LiRh2Si2 (space group P4/mbm), face: (2 1 1), rich: Si; DFT-r2SCAN; γ_(211) (most stable termination, Si-rich limit) 1.21 J/m^2